Calculated properties

compound  symmetry  theory  volume [Å³/atom]
Ba2Zn4GeSi3  P-4m2  r²SCAN  20.8
Ca3Mg7Ir4  C2/m  r²SCAN  20.6
intermetallic Y2Co3Ga9  Cmcm  r²SCAN  15.4
LiTeO2Br  P21/m  r2SCAN+rVV10  17.1
intermetallic Sr2Cu2Al  C2/c  r²SCAN  24.9
intermetallic LaHfNi2  P4/mmm  r²SCAN  18.6
SrSbAs  Cmm2  r2SCAN+rVV10  28.8
yttrium platinum boride (Y2PtB10)  Pbam  r²SCAN  10.3
Pb3As2Te2S4  R-3m  r2SCAN+rVV10  25.9
copper molybdenum bromide (Cu2MoBr6)  C2/m  r2SCAN+U+rVV10  26.1
Tutton salt Cs2Co(SO4)2·6H2O  -  r2SCAN+U  11.7
scandium iridium platinum silicide (Sc2Ir3PtSi4)  P-4m2  r²SCAN  15.9